First-principles data

crystal, system, method, remark, result
bare Rh(111) slab, "C atom (bonded to 3 H and C; one of 3 alike) of intact adsorbed tBuNH2, coverage = 1.01/nm2", PBEsol ΔSCF on r2SCAN+rVV10 geometries, not checked against measurements, "core-level C 1s binding-energy shift (relative to C bonded to 3 H and C in gaseous tBuNH2, after adding the adsorbate-free surface's work function) -0.67 eV"
SiHCl3 adsorbed on Si-terminated MnP-type RhSi(011) (axes b < a < c) precovered with 3.8 PF3 per nm², 1.58 nm² cell, rev-vdW-DF2, this method missed its lab check on clean surfaces, energy of adsorption (negative = exothermic) -0.39 eV
TiCpCl3 adsorbed on Al-terminated γ-TiAl(110) precovered with 5.8 C2H5 per nm², 1.37 nm² of surface per periodic cell, RPBE//rev-vdW-DF2, the same calculation in rev-vdW-DF2 missed its lab check on clean surfaces; the surface itself rearranges; may include a further rebuilding of the surface, energy of adsorption (negative = exothermic) 0.30 eV
wet-etch reaction in which aqueous F⁻ breaks the Si-Si bond of silicon modeled as a SiF3-SiH(SiH3)2 cluster, "explicit solvation by 3 further H2O, 1 mol dm⁻³ etchant, by an associative mechanism", LC-ωPBE-D3(BJ)/SMD//B3LYP-D4, this method missed its lab check; the change with temperature is unreliable, log10 of the reaction rate per bond in 1/s from the Eyring equation at 80 °C with 1 M etchant 1.6